Relaxed structures from a DFT study of Te on As's site at the As core of the Lomer edge dislocation in GaAs (F-43m)

They can include metastable forms and reference structures, such as a clean host or a free molecule. Learned potentials proposed many of the starting structures, and made any amorphous part.

The defect in the dipole's cell (As279Ga280Te, net moment 1 μB), relaxed in r2SCAN:
560
Lattice="19.9079 -20.1493 -2.0116 19.9108 20.1493 1.9971 0 0 16.0337" pbc="T T T"
Ga 19.96 -17.998 -0.008
As 22.051 -16.564 -0.009
As 18.097 -16.489 -0.007
Ga 24.429 -12.29 -0.011
Ga 20.445 -12.242 -0.008
Ga 16.546 -12.136 -0.007
Ga 12.63 -11.977 -0.005
As 26.506 -10.895 -0.012
As 18.533 -10.751 -0.007
As 22.456 -10.81 -0.009
As 10.614 -10.673 -0.004
As 14.637 -10.677 -0.006
Ga 8.633 -6.675 -0.003
Ga 12.597 -6.674 -0.005
Ga 16.495 -6.564 -0.006
Ga 20.363 -6.476 -0.009
Ga 24.367 -6.476 -0.012
Ga 28.441 -6.419 -0.023
Ga 32.568 -6.402 -0.002
As 10.614 -5.362 -0.004
As 6.728 -5.224 -0.003
As 14.502 -5.224 -0.005
As 18.352 -5.037 -0.007
As 22.312 -5.029 -0.009
As 26.343 -4.986 -0.013
As 34.699 -4.992 -0.034
As 30.489 -4.9 -0.041
Ga 9.4 -1.239 -0.004
Ga 11.834 -1.239 -0.004
Ga 5.56 -0.823 -0.002
Ga 15.676 -0.822 -0.006
Ga 1.555 -0.74 -0.003
Ga 19.686 -0.741 -0.008
Ga 23.719 -0.697 -0.012
Ga 37.354 -0.695 -0.034
Ga 27.782 -0.618 -0.033
As 19.571 -19.398 1.998
Ga 18.305 -15.077 2
Ga 22.261 -15.141 1.996
As 20.339 -13.662 1.997
As 24.347 -13.741 1.994
As 16.481 -13.512 1.998
Ga 18.529 -9.358 1.997
Ga 22.452 -9.366 1.996
Ga 26.49 -9.411 1.993
Ga 10.615 -9.331 2
Ga 14.625 -9.331 1.999
As 8.606 -8.017 2.001
As 12.623 -8.016 1.999
As 16.576 -7.932 1.998
As 20.469 -7.899 1.996
As 24.461 -7.933 1.995
As 28.495 -7.897 1.993
Ga 10.616 -4.03 2
Ga 6.849 -3.864 2.001
Ga 14.385 -3.864 1.999
Ga 18.154 -3.625 1.997
Ga 22.111 -3.599 1.995
Ga 35.002 -3.616 1.99
Ga 26.162 -3.539 1.995
Ga 30.217 -3.525 1.994
As 8.793 -2.512 2
As 12.439 -2.513 2
As 5.127 -2.213 2.002
As 16.107 -2.213 1.998
As 20.038 -2.146 1.997
As 24.032 -2.116 1.997
As 37.04 -2.103 1.989
As 28.132 -2.011 1.994
Te 32.796 -2.006 1.992
Ga 8.187 1.909 2.002
Ga 13.05 1.908 1.999
Ga 4.061 2.099 2.004
Ga 17.177 2.098 1.997
Ga 21.189 2.147 1.997
Ga 25.115 2.214 1.996
Ga 35.952 2.244 1.99
Ga 28.794 2.67 1.995
Ga 32.269 2.696 1.992
As 10.617 3.104 2
As 6.244 3.467 2.002
As 14.991 3.466 1.999
As 19.096 3.583 1.998
As 23.059 3.646 1.996
As 26.772 3.927 1.995
As 34.289 3.946 1.991
As 30.522 4.276 1.993
Ga 8.597 7.711 2
Ga 12.633 7.712 2
Ga 16.711 7.86 1.998
Ga 20.7 7.902 1.997
Ga 24.597 8.006 1.996
Ga 28.51 8.171 1.994
As 10.614 9.235 1.999
As 14.631 9.257 1.999
As 18.687 9.336 1.997
As 22.61 9.394 1.996
As 26.503 9.471 1.995
Ga 24.646 13.584 1.995
Ga 16.775 13.665 1.991
Ga 20.779 13.67 1.996
As 18.829 15.121 1.996
As 22.789 15.112 1.996
Ga 19.96 -17.997 4.005
As 22.051 -16.564 4
As 18.097 -16.488 4.007
Ga 24.429 -12.289 3.999
Ga 20.445 -12.241 4.002
Ga 16.546 -12.136 4.004
Ga 12.63 -11.976 4.004
As 26.506 -10.895 3.999
As 18.533 -10.751 4.002
As 22.456 -10.809 4
As 10.614 -10.673 4.004
As 14.637 -10.677 4.003
Ga 8.633 -6.675 4.005
Ga 12.597 -6.674 4.003
Ga 16.495 -6.564 4.003
Ga 20.363 -6.476 4.001
Ga 24.367 -6.476 4.001
Ga 28.44 -6.419 4.01
Ga 32.569 -6.402 3.986
As 10.614 -5.362 4.004
As 6.728 -5.224 4.005
As 14.502 -5.224 4.003
As 18.351 -5.037 4.001
As 22.312 -5.028 4
As 26.343 -4.986 4.003
As 34.699 -4.991 4.015
As 30.489 -4.902 4.029
Ga 9.4 -1.239 4.005
Ga 11.834 -1.239 4.005
Ga 5.56 -0.823 4.007
Ga 15.676 -0.822 4.003
Ga 1.555 -0.74 4.011
Ga 19.686 -0.741 4.002
Ga 23.718 -0.697 4.005
Ga 37.354 -0.695 4.013
Ga 27.781 -0.618 4.021
As 7.753 0.529 4.006
As 13.481 0.529 4.003
As 3.686 0.697 4.009
As 17.551 0.696 4.001
As 21.58 0.746 4.002
As 25.605 0.83 4.001
As 35.496 0.863 4.011
As 29.28 1.33 4.003
As 31.771 1.376 4.004
Ga 10.617 4.629 4.005
Ga 6.404 4.908 4.006
Ga 14.831 4.907 4.003
Ga 18.884 5.006 4.003
Ga 22.844 5.059 4.001
Ga 26.68 5.302 3.999
Ga 34.377 5.315 4
Ga 30.525 5.578 3.998
As 8.582 6.209 4.005
As 12.651 6.209 4.004
As 16.795 6.409 4.003
As 20.809 6.481 4.001
As 24.666 6.628 3.999
As 28.515 6.837 3.998
As 32.535 6.838 3.997
Ga 10.606 10.733 4.005
Ga 14.646 10.741 4.004
Ga 18.689 10.78 4.002
Ga 22.613 10.787 4
Ga 26.515 10.816 3.999
As 16.678 12.217 4.003
As 20.672 12.248 4.001
As 24.564 12.216 3.999
As 12.63 12.252 4.004
Ga 19.046 16.547 4.002
Ga 22.993 16.523 4
As 21.11 18.006 4.001
Ga 33.321 -0.496 4.169
As 19.563 -19.4 6.006
Ga 18.306 -15.076 6.011
Ga 22.261 -15.14 6.005
As 20.34 -13.661 6.007
As 24.347 -13.741 6.003
As 16.48 -13.512 6.008
Ga 18.529 -9.357 6.006
Ga 22.454 -9.365 6.005
Ga 26.49 -9.411 6.006
Ga 10.615 -9.33 6.008
Ga 14.625 -9.331 6.007
As 8.606 -8.016 6.009
As 12.623 -8.015 6.008
As 16.577 -7.932 6.007
As 20.47 -7.899 6.005
As 24.462 -7.933 6.006
As 28.497 -7.899 6.014
Ga 10.616 -4.03 6.009
Ga 6.847 -3.864 6.01
Ga 14.386 -3.863 6.008
Ga 18.157 -3.624 6.006
Ga 22.123 -3.597 6.005
Ga 26.205 -3.525 6.006
Ga 34.847 -3.509 6.01
Ga 30.488 -3.355 6.011
As 8.792 -2.512 6.009
As 12.44 -2.513 6.009
As 5.124 -2.214 6.011
As 16.109 -2.213 6.007
As 20.044 -2.146 6.006
As 24.049 -2.118 6.007
As 37.007 -2.116 6.006
As 28.197 -2.019 6.01
As 32.841 -2.019 6.031
Ga 8.187 1.909 6.011
Ga 13.049 1.908 6.008
Ga 4.061 2.1 6.013
Ga 17.177 2.098 6.006
Ga 21.188 2.147 6.007
Ga 25.114 2.213 6.008
Ga 35.956 2.24 6.026
Ga 28.791 2.674 6.008
Ga 32.26 2.703 6.016
As 10.617 3.104 6.009
As 6.244 3.467 6.011
As 14.991 3.466 6.008
As 19.095 3.584 6.007
As 23.059 3.646 6.006
As 26.769 3.929 6.004
As 34.289 3.942 6.004
As 30.516 4.283 6.007
Ga 8.597 7.712 6.01
Ga 12.633 7.712 6.008
Ga 16.711 7.86 6.008
Ga 20.7 7.902 6.005
Ga 24.597 8.006 6.004
Ga 28.51 8.171 6.002
As 10.614 9.235 6.01
As 14.631 9.257 6.01
As 18.686 9.337 6.007
As 22.61 9.394 6.004
As 26.503 9.471 6.003
Ga 24.646 13.585 6.003
Ga 16.775 13.666 6.016
Ga 20.779 13.67 6.006
As 18.829 15.121 6.008
As 22.789 15.112 6.005
Ga 19.957 -17.996 8.009
As 22.049 -16.564 8.007
As 18.089 -16.494 8.01
Ga 24.429 -12.289 8.008
Ga 20.446 -12.24 8.01
Ga 16.546 -12.134 8.01
Ga 12.63 -11.974 8.012
As 26.507 -10.896 8.009
As 18.534 -10.75 8.01
As 22.457 -10.809 8.009
As 10.613 -10.672 8.013
As 14.637 -10.675 8.011
Ga 8.633 -6.675 8.014
Ga 12.597 -6.674 8.012
Ga 16.497 -6.563 8.011
Ga 20.367 -6.475 8.009
Ga 24.377 -6.471 8.008
Ga 28.469 -6.388 8.01
Ga 32.573 -6.383 8.006
As 10.614 -5.362 8.013
As 6.728 -5.224 8.014
As 14.503 -5.224 8.012
As 18.354 -5.037 8.01
As 22.317 -5.028 8.009
As 26.355 -4.98 8.009
As 34.692 -4.977 8.004
As 30.52 -4.865 8.008
Ga 9.4 -1.239 8.013
Ga 11.834 -1.239 8.013
Ga 5.558 -0.822 8.016
Ga 15.677 -0.822 8.011
Ga 1.548 -0.739 8.018
Ga 19.688 -0.741 8.01
Ga 23.724 -0.697 8.011
Ga 37.333 -0.689 8.009
Ga 27.796 -0.617 8.013
Ga 33.258 -0.611 8.025
As 7.752 0.529 8.014
As 13.481 0.529 8.012
As 3.683 0.696 8.017
As 17.552 0.696 8.01
As 21.583 0.746 8.01
As 25.61 0.827 8.01
As 35.449 0.836 8.01
As 29.284 1.335 8.009
As 31.775 1.344 8.005
Ga 10.617 4.629 8.013
Ga 6.404 4.909 8.015
Ga 14.83 4.908 8.012
Ga 18.883 5.007 8.011
Ga 22.843 5.06 8.009
Ga 26.679 5.303 8.008
Ga 34.375 5.315 8.009
Ga 30.522 5.583 8.011
As 8.583 6.209 8.014
As 12.651 6.21 8.013
As 16.795 6.409 8.012
As 20.808 6.481 8.01
As 24.664 6.629 8.008
As 28.512 6.839 8.008
As 32.534 6.84 8.006
Ga 10.613 10.74 8.013
Ga 14.64 10.748 8.013
Ga 18.69 10.779 8.013
Ga 22.613 10.788 8.009
Ga 26.515 10.817 8.007
As 16.679 12.213 8.018
As 20.672 12.248 8.011
As 24.564 12.217 8.008
As 12.63 12.268 8.014
Ga 22.988 16.524 8.01
Ga 19.025 16.552 8.014
As 21.101 18.004 8.011
As 19.563 -19.4 10.011
Ga 18.306 -15.076 10.009
Ga 22.26 -15.141 10.011
As 20.339 -13.661 10.012
As 24.346 -13.742 10.011
As 16.48 -13.512 10.013
Ga 18.53 -9.357 10.014
Ga 22.456 -9.364 10.013
Ga 26.497 -9.403 10.01
Ga 10.615 -9.33 10.017
Ga 14.626 -9.33 10.016
As 8.606 -8.016 10.018
As 12.623 -8.015 10.016
As 16.577 -7.932 10.015
As 20.471 -7.898 10.013
As 24.465 -7.931 10.012
As 28.505 -7.887 10.01
Ga 10.616 -4.029 10.017
Ga 6.846 -3.864 10.018
Ga 14.387 -3.863 10.016
Ga 18.159 -3.624 10.014
Ga 22.128 -3.596 10.012
Ga 26.218 -3.52 10.012
Ga 34.829 -3.515 10.008
Ga 30.516 -3.365 10.01
As 8.792 -2.512 10.017
As 12.44 -2.513 10.017
As 5.123 -2.214 10.019
As 16.11 -2.214 10.015
As 20.047 -2.147 10.014
As 24.056 -2.118 10.013
As 36.996 -2.116 10.006
As 28.214 -2.019 10.011
As 32.83 -2.018 10.01
Ga 8.186 1.909 10.019
Ga 13.049 1.909 10.016
Ga 4.059 2.099 10.021
Ga 17.177 2.098 10.014
Ga 21.189 2.147 10.014
Ga 25.115 2.213 10.012
Ga 35.945 2.225 10.008
Ga 28.792 2.676 10.012
Ga 32.263 2.684 10.008
As 10.617 3.104 10.017
As 6.244 3.466 10.019
As 14.991 3.466 10.016
As 19.095 3.584 10.015
As 23.059 3.646 10.013
As 26.769 3.929 10.012
As 34.286 3.936 10.008
As 30.525 4.276 10.01
Ga 8.6 7.714 10.018
Ga 12.633 7.714 10.017
Ga 16.71 7.862 10.016
Ga 20.7 7.902 10.014
Ga 24.596 8.006 10.013
Ga 28.508 8.175 10.011
As 10.617 9.238 10.018
As 14.63 9.26 10.017
As 18.686 9.336 10.016
As 22.61 9.395 10.013
As 26.5 9.473 10.012
Ga 24.646 13.585 10.012
Ga 16.764 13.681 10.018
Ga 20.776 13.672 10.015
As 18.826 15.121 10.016
As 22.788 15.112 10.013
Ga 19.959 -17.997 12.012
As 22.05 -16.564 12.015
As 18.096 -16.488 12.012
Ga 24.429 -12.29 12.014
Ga 20.445 -12.241 12.017
Ga 16.546 -12.136 12.017
Ga 12.63 -11.976 12.019
As 26.506 -10.896 12.011
As 18.533 -10.751 12.018
As 22.456 -10.81 12.016
As 10.614 -10.673 12.021
As 14.637 -10.677 12.019
Ga 8.633 -6.675 12.022
Ga 12.597 -6.673 12.02
Ga 16.497 -6.563 12.019
Ga 20.367 -6.475 12.017
Ga 24.377 -6.471 12.015
Ga 28.469 -6.389 12.011
Ga 32.573 -6.383 12.012
As 10.615 -5.361 12.021
As 6.728 -5.224 12.022
As 14.503 -5.224 12.02
As 18.354 -5.037 12.018
As 22.317 -5.028 12.016
As 26.356 -4.98 12.015
As 34.692 -4.977 12.011
As 30.52 -4.866 12.012
Ga 9.4 -1.239 12.021
Ga 11.834 -1.239 12.021
Ga 5.558 -0.822 12.023
Ga 15.677 -0.822 12.019
Ga 1.548 -0.739 12.023
Ga 19.688 -0.741 12.017
Ga 23.724 -0.697 12.016
Ga 37.333 -0.689 12.004
Ga 27.796 -0.617 12.008
Ga 33.258 -0.611 11.995
As 7.752 0.529 12.023
As 13.481 0.529 12.02
As 3.683 0.696 12.024
As 17.552 0.696 12.018
As 21.583 0.746 12.018
As 25.61 0.828 12.015
As 35.449 0.836 12.005
As 29.284 1.335 12.014
As 31.774 1.343 12.011
Ga 10.617 4.63 12.021
Ga 6.405 4.909 12.023
Ga 14.83 4.908 12.02
Ga 18.883 5.007 12.019
Ga 22.843 5.059 12.017
Ga 26.679 5.303 12.015
Ga 34.375 5.315 12.008
Ga 30.522 5.583 12.009
As 8.584 6.21 12.022
As 12.651 6.21 12.021
As 16.794 6.41 12.02
As 20.808 6.48 12.018
As 24.664 6.629 12.017
As 28.512 6.839 12.013
As 32.534 6.84 12.012
Ga 10.616 10.744 12.021
Ga 14.641 10.75 12.021
Ga 18.686 10.783 12.019
Ga 22.613 10.788 12.017
Ga 26.515 10.817 12.017
As 16.676 12.219 12.02
As 20.672 12.248 12.018
As 24.563 12.217 12.017
As 12.633 12.268 12.021
Ga 22.985 16.525 12.017
Ga 19.016 16.556 12.019
As 21.097 18.003 12.018
As 19.57 -19.398 14.019
Ga 18.305 -15.078 14.019
Ga 22.26 -15.141 14.019
As 20.339 -13.662 14.021
As 24.346 -13.741 14.019
As 16.481 -13.512 14.022
Ga 18.529 -9.358 14.022
Ga 22.453 -9.366 14.02
Ga 26.49 -9.411 14.014
Ga 10.615 -9.331 14.025
Ga 14.625 -9.331 14.023
As 8.606 -8.017 14.026
As 12.623 -8.016 14.024
As 16.577 -7.932 14.023
As 20.469 -7.899 14.021
As 24.462 -7.933 14.018
As 28.497 -7.899 14.007
Ga 10.616 -4.029 14.025
Ga 6.847 -3.864 14.026
Ga 14.386 -3.863 14.025
Ga 18.157 -3.624 14.022
Ga 22.123 -3.597 14.02
Ga 26.205 -3.524 14.018
Ga 34.847 -3.509 14.005
Ga 30.489 -3.355 14.009
As 8.792 -2.512 14.025
As 12.44 -2.513 14.025
As 5.124 -2.214 14.027
As 16.109 -2.213 14.023
As 20.044 -2.146 14.022
As 24.049 -2.118 14.02
As 37.007 -2.116 14.006
As 28.198 -2.018 14.011
As 32.84 -2.02 13.987
Ga 8.187 1.909 14.026
Ga 13.05 1.908 14.024
Ga 4.06 2.099 14.027
Ga 17.177 2.098 14.022
Ga 21.188 2.147 14.021
Ga 25.114 2.213 14.017
Ga 35.956 2.24 13.989
Ga 28.791 2.674 14.015
Ga 32.26 2.703 14
As 10.617 3.104 14.025
As 6.244 3.466 14.026
As 14.991 3.466 14.024
As 19.095 3.584 14.023
As 23.059 3.646 14.021
As 26.769 3.929 14.02
As 34.289 3.942 14.012
As 30.516 4.284 14.013
Ga 8.6 7.714 14.026
Ga 12.633 7.714 14.025
Ga 16.71 7.862 14.024
Ga 20.7 7.902 14.021
Ga 24.597 8.006 14.021
Ga 28.51 8.171 14.019
As 10.617 9.238 14.025
As 14.631 9.26 14.025
As 18.687 9.336 14.021
As 22.611 9.394 14.021
As 26.503 9.47 14.02
Ga 24.645 13.585 14.02
Ga 16.764 13.681 14.022
Ga 20.776 13.672 14.022
As 18.826 15.121 14.021
As 22.788 15.112 14.021
Ga 33.322 -0.494 15.847
As 7.753 0.529 16.031
As 13.481 0.529 16.028
As 3.686 0.697 16.033
As 17.551 0.696 16.026
As 21.581 0.747 16.026
As 25.605 0.83 16.023
As 35.496 0.863 16.004
As 29.279 1.33 16.021
As 31.77 1.376 16.012
Ga 10.617 4.629 16.03
Ga 6.404 4.908 16.031
Ga 14.83 4.908 16.028
Ga 18.884 5.006 16.027
Ga 22.844 5.059 16.025
Ga 26.68 5.302 16.024
Ga 34.377 5.315 16.016
Ga 30.525 5.578 16.021
As 8.582 6.209 16.029
As 12.651 6.21 16.029
As 16.795 6.408 16.028
As 20.809 6.481 16.026
As 24.666 6.628 16.025
As 28.515 6.836 16.024
As 32.535 6.838 16.021
Ga 10.613 10.74 16.03
Ga 14.64 10.747 16.03
Ga 18.69 10.779 16.025
Ga 22.613 10.787 16.025
Ga 26.515 10.816 16.024
As 16.679 12.213 16.022
As 20.672 12.248 16.025
As 24.564 12.216 16.024
As 12.63 12.268 16.028
Ga 22.987 16.524 16.025
Ga 19.025 16.552 16.024
As 21.101 18.004 16.025
